Computed values

Calculations on Ta(CH3O)4(NH)* + H* → Ta(CH3O)3(NH)* + CH3OH* on the N-terminated ε-TaN(10-11) surface with optB88-vdW//rev-vdW-DF2 (remark: this method puts whole depositions too far uphill) yield a reaction energy (each species adsorbed separately) of 0.69 eV.
Calculations on the reaction O-H* + O-Zr(NMe2)3* → (O)2Zr(NMe2)2* + HNMe2 (later ligand exchange; following O-H* + Zr(NMe2)4 → O-Zr(NMe2)3* + HNMe2; the grafted Zr is bonded to two O of the surface) on hydroxylated monoclinic HfO2(-111), with 2.3 terminal OH and 2.3 bridging OH per nm² (1.31 nm² cell) with r2SCAN+rVV10 (remark: not checked against measurements) yield a reaction energy (to the separated products, at the best site found) of 1.11 eV.
Calculations on the reaction Ru(acac)2(CO)2* → Ru(acac)2(CO)* + CO* on Ru(10-15) (acac: acetylacetonate) with optB88-vdW//rev-vdW-DF2 (remark: this method puts whole depositions too far uphill) yield a reaction energy (each species adsorbed separately) of -2.16 eV.
With PBE0-D3(BJ) on r2SCAN+rVV10 geometries, we obtain for the reaction Sr-O + HCl → Sr-Cl + H-O of one molecule with one Sr-O bond in SrTiO3 (amorphous) (averaged over 3 representative bonds) (remark: the same calculation in r2SCAN+rVV10 missed its lab check on reaction energies; a learned potential made the glass; the search is unsure in glasses with a metal; at some sites the attacked bond doesn't fully break; at some sites it includes a lasting rearrangement of the glass) a reaction energy (from the free gas and the empty glass, negative if favourable) of -0.47 eV.
With r2SCAN+rVV10//rev-vdW-DF2, we obtain for the reaction AlH(CH3)* → AlH* + CH3* on Al-terminated NiAl(100) (remark: this method puts whole depositions too far uphill) a reaction energy (each species adsorbed separately) of -0.16 eV.
With optB88-vdW//rev-vdW-DF2, we obtain for dissociation of adsorbed MoOBr4 into MoOBr3* and Br* on Si-terminated Mo5Si3(110) (remark: this method puts whole depositions too far uphill) a reaction energy (each species adsorbed separately) of -1.25 eV.
Calculations on the reaction Ti(CH3)(NH3)Cp2* → Ti(NH3)Cp2* + CH3* on N/Ti-terminated TiN(100) with RPBE//rev-vdW-DF2 (remark: this method puts whole depositions too far uphill) yield a reaction energy (each species adsorbed separately) of 1.03 eV.
Calculations on the reaction Si-O + HBr → Si-Br + H-O of one molecule with one Si-O bond in Hf2Si2O5N2 (amorphous) (for one 1.64 Å Si–O bond chosen for its low-energy transition state, attacked Si coordinated by 4 O, leaving O by 2 Si, Si–O–Si angle 135°) with r2SCAN on r2SCAN+rVV10 geometries (remark: the same calculation in r2SCAN+rVV10 missed its lab check on reaction energies; a learned potential made the glass; other bonds change too; the search is unsure in glasses with a metal; the molecule splits at another bond first) yield a reaction energy (from the free gas and the empty glass, negative if favourable) of 1.40 eV.
Calculations on the reaction Si-O + H2S → Si-SH + H-O of one molecule with one Si-O bond in amorphous SiOCN network in which 11% of the atoms are hydrogen (simulation cell Si40O40N18C10H14) (at a typical Si–O–Si linkage of 120°, breaking bond 1.62 Å, target Si bonded to 3 O and 1 N, leaving O to 2 Si) with r2SCAN+rVV10 (remark: this method missed its lab check on reaction energies; the glass is a bond-switching model; the attacked bond doesn't fully break) yield a reaction energy (from the free gas and the empty glass, negative if favourable) of 1.86 eV.
With r2SCAN+rVV10//rev-vdW-DF2, we obtain for SiBrCH3(ads) → SiCH3(ads) + Br(ads) on C54-TiSi2(131) (Si/Ti termination, a < b < c) (remark: not checked against measurements) a reaction energy (each species adsorbed separately) of -1.12 eV.
Calculations on the etch step (*Si)Ge(OH)3 + H(g) → *Si• + GeH(OH)3(g) (H• breaking the last Ge-Si back bond, from the Ge side) on Si(111) with a monolayer of H (one on each outermost Si atom) (cell area 1.15 nm²) with r2SCAN+rVV10 (remark: not checked against measurements) yield a reaction energy (from the separated reactants to the separated products) of -0.65 eV, a reaction energy (from the separated reactants to the adsorbed products, before desorption) of -0.97 eV and a desorption energy of the gaseous product of 0.31 eV.
Calculations on the reaction Al-O + HCl → Al-Cl + H-O of one molecule with one Al-O bond in Zr2Al2O7 (amorphous) (one site chosen for a low-lying TS, bond length 1.74 Å, attacked Al neighbors: 4 O, leaving O neighbors: 2 Al + 1 Zr, angles to the bond: 115°, 129°) with PBE0-D3(BJ) on r2SCAN+rVV10 geometries (remark: the same calculation in r2SCAN+rVV10 missed its lab check on reaction energies; a learned potential made the glass; other bonds change too; the search is unsure in glasses with a metal; the molecule splits at another bond first; the attacked bond doesn't fully break) yield a reaction energy (from the free gas and the empty glass, negative if favourable) of -0.21 eV.
Calculations on the reaction HCOOH* → COOH* + H* on Mo(321) precovered with 1.2 C6H6 per nm² (1.67 nm² cell) with rev-vdW-DF2 (remark: not checked against measurements) yield a reaction energy (each species adsorbed separately) of -0.61 eV.
Calculations on the reaction Ir(CH2CHCH2)* → Ir* + CH2CHCH2* on Ir(100) with rev-vdW-DF2 (remark: this method puts whole depositions too far uphill) yield a reaction energy (each species adsorbed separately) of -0.02 eV.
Calculations on the reaction O-H* + VCl4 → O-VCl3* + HCl (first ligand exchange) on hydroxylated α-Al2O3(0001) with 15.3 bridging OH/nm² (1.37 nm² supercell) with HSE06-D3(BJ)//r2SCAN+rVV10 (remark: not checked against measurements) yield a reaction energy (from the separated reactants to the separated products, at the best site found) of -1.69 eV.
Calculations on the reaction Si3H8* + F* → SiH3SiH2SiH2* + HF* on Si-terminated IrSi(011) (axes b < a < c) precovered with 5.1 F per nm² (1.57 nm² cell) with r2SCAN+rVV10//rev-vdW-DF2 (remark: not checked against measurements; an adsorbed state may be short-lived; it may split as it lands; the surface itself rearranges; the layer rearranges into a higher form than its reference, and a lower one may exist) yield a reaction energy (each species adsorbed separately) of -1.33 eV.